First-principles data

AgAl2CuTe4 (space group I-42m), germanium dopant on an aluminum site, 1 in 8 by r²SCAN => unit cell dimension a 6.126 Å, c-axis length 12.45 Å, ⟨dNN⟩ (dopant site, 4-fold coordination) 2.767 Å, volumetric strain based on volume per atom 0.796 %
C2Cr4GeP (space group P-6m2), arsenic dopant on a phosphorus site, 1 in 4 by PBEsol (remark: doubtful) => energy of substitution 0.70 eV
Au2BaGeTe4 (space group I222) by r2SCAN+SOC (remark: doubtful: it includes the strain energy of another functional's geometry) => formation energy -0.58 eV/atom
CaTiF5 (space group C2/c), O substituting for F (site 1 of 3), 1 in 20 by r²SCAN => calculated maximum gap around the Fermi energy 4.122 eV, calculated E_gap (HOMO-LUMO) 0.671 eV